Calculated properties

CdO (cadmium oxide) in Fm-3m, +1.6% biaxial strain in the (001) plane / HISS (remark: doubtful) / calculated lowest direct bandgap: 3.267 eV [experimental value: unstrained CdO (rock salt, Fm-3m): smallest direct gap = 2.3 eV]
ordered BaGa$_{2}$Te$_{1.5}$Se$_{2.5}$ in Pm / HSE / formation energy: -1.13 eV/atom
In$_{3}$Sn$_{2}$ in P-3m1 / DFT-LDA / formation energy: 0.03 eV/atom
Na$_{2}$LaScSeS$_{3}$ in Pm, +2% biaxial strain in the (010) plane / vdW-DF3-opt2 / cell volume per atom: 23.9 Å^3/atom
BaCdS$_{2}$ in R-3m / evGW0@r2SCAN / calculated lowest direct bandgap: 4.602 eV
W$_{2}$AlSb$_{3}$ in P-4m2 / GGA-PBEsol / near-Fermi-level density of states (DOS, window half-width ≈ 0.2 eV): 0.788 states/eV per atom / Drude ħω_p (rms average over x, y and z): 3.060 eV / Drude ħω_p (ab-plane component): 3.288 eV / intraband plasma energy for polarisation parallel to the c axis: 2.542 eV / direction-averaged resistivity scaling figure of merit (ρ$_{0λ}$): 17.42 10⁻¹⁶ Ω m² / ab-plane ρ × λ: 14.11 10⁻¹⁶ Ω m²
CaCu$_{2}$SiS$_{4}$ in I-42m, +1.6% uniaxial strain along [100], other dimensions held / r²SCAN (remark: without LO-TO splitting) / top zone-centre optical mode: 507 1/cm
TaInS$_{2}$ in P-6m2, +2.4% uniaxial strain along [0001], other dimensions held / HSE / near-Fermi-level density of states (DOS, window half-width ≈ 0.2 eV): 0.351 states/eV per atom / avg. Fermi velocity v$_{F}$: 5.495 10⁵ m/s
BeZn$_{3}$O$_{4}$ in I-42m, at 5 GPa / SevenNet-0 (machine-learned potential) (remark: without LO-TO splitting) / top zone-centre optical mode: 675 1/cm
Ga$_{3}$SbN$_{3}$As in P3m1 / HSE / near-Fermi-level density of states (DOS, window half-width ≈ 0.2 eV): 0.096 states/eV per atom
MnZn$_{3}$Te$_{4}$ in P-42m, -0.8% biaxial strain in the (110) plane / vdW-DF2 / net magnetization: 0.00 μB/atom
KInSe$_{2}$ in P-3m1 / r²SCAN / hole eff. mass (directional harmonic avg.): 0.609 m₀
Mo2MnS2Se4 in P3m1 / HSE (remark: not the ground state) / calculated E$_{gap}$: 0.00 eV
L12 FePt$_{3}$ in Pm-3m, +1.6% biaxial strain in the (001) plane, other dimensions held / r2SCAN+rVV10 (remark: not the ground state) / net magnetization: 1.20 μB/atom [experimental value: unstrained FePt3 (disordered fcc, Fm-3m): saturation moment per atom = 1 μB (disordered by cold working, low temperature)]
tetragonal silicon disulfide, +0.8% biaxial strain in the (001) plane / PET-OMat-S (machine-learned potential) / ΔE vs. the undeformed cell: 0.196 meV/atom / average of the two in-plane principal stresses (tension taken as positive): 0.169 GPa
Hg$_{3}$Ga$_{3}$S$_{3}$Te$_{2}$Se in P31m / HSE06+D3(BJ) / cell volume per atom: 23.9 Å^3/atom
MgCdS2 in R3m, at 6 GPa / PET-MAD-S 1.6+D3(BJ) (machine-learned potential) / mean phonon thermal conductivity κ$_{ph}$ at a temperature of 300 K: 5.180 W/m·K / phonon thermal conductivity perpendicular to the c-axis at 300 K: 6.008 W/m·K / c-axis phonon thermal conductivity κ$_{ph}$ at T = 300 K: 3.524 W/m·K / average κ$_{L}$ at 300 K (isotopically pure): 5.252 W/m·K
alpha-Bi$_{2}$SeO$_{5}$ / MACE-MPA-0+D3(BJ) (machine-learned potential) (remark: without LO-TO splitting) / top zone-centre optical mode: 775 1/cm
Pd$_{5}$Si in R32 / r²SCAN / lowest zone-center optical phonon frequency (negative if imaginary): -32.10 1/cm
MgY$_{2}$Ag in P4/mmm / vdW-DF3-opt1 / compression modulus: 56 GPa
TaNbW$_{3}$ in I4mm / GGA-PBEsol / formation energy: -0.09 eV/atom
ordered Ga$_{0.25}$Al$_{0.75}$P$_{0.25}$As$_{0.75}$ in Pmm2 / GGA-PBEsol / ε$_{s}$: 12.0
ordered AuIn$_{0.5}$Ga$_{0.5}$Se$_{0.5}$Te$_{1.5}$ in P1, at 6 GPa / GGA-PBEsol (remark: without LO-TO splitting) / top zone-centre optical mode: 253 1/cm
Pd (palladium), -1.6% uniaxial strain along [111] / r²SCAN / near-Fermi-level density of states (DOS, window half-width ≈ 0.2 eV): 2.100 states/eV per atom / avg. Fermi velocity v$_{F}$: 2.987 10⁵ m/s / Drude ħω_p (rms average over x, y and z): 7.408 eV / Drude ħω_p (ab-plane component): 7.253 eV / intraband plasma energy for polarisation parallel to the c axis: 7.708 eV / direction-averaged resistivity scaling figure of merit (ρ$_{0λ}$): 4.381 10⁻¹⁶ Ω m² [experimental value: unstrained Pd (Fm-3m): plasma energy = 5.5 eV, plasma energy = 6.5 eV (crystalline, Drude fit)]
Rb$_{2}$SrSnS$_{4}$ in I-42m, on the lattice of K2SrSnS4 / HSE / calculated lowest direct bandgap: 3.482 eV
Mg$_{2}$BiSbO$_{6}$ in R-3 / GGA-PBEsol / compression modulus: 128 GPa
Sr2Ta2O7 in Cmcm, +3.38% shear strain between [100] and [001] / SevenNet-l3i5+D3(BJ) (machine-learned potential) / ΔE vs. the undeformed cell: 4.625 meV/atom / shear stress: 3.097 GPa
PtAu2Cu4 in I4/mmm / r²SCAN / near-Fermi-level density of states (DOS, window half-width ≈ 0.2 eV): 0.300 states/eV per atom
Pd$_{3}$Si$_{2}$ in R-3m, +2.4% biaxial strain in the (0001) plane, other dimensions held / r²SCAN / mean nearest-neighbor separation: 2.485 angstrom / shortest Pd nearest-neighbour distance: 2.453 angstrom / largest Pd–ligand distance in the first coordination shell: 2.958 angstrom
Pt$_{3}$GeSe$_{4}$Te$_{4}$ in Cm / rVV10 / formation energy: -0.28 eV/atom
TiMo$_{2}$TaSi$_{4}$ in Pmm2 / HSE / near-Fermi-level density of states (DOS, window half-width ≈ 0.2 eV): 0.320 states/eV per atom
Pt2Si in I4/mmm, +2% uniaxial strain along [001] / r2SCAN+SOC / calculated E$_{gap}$: 0.00 eV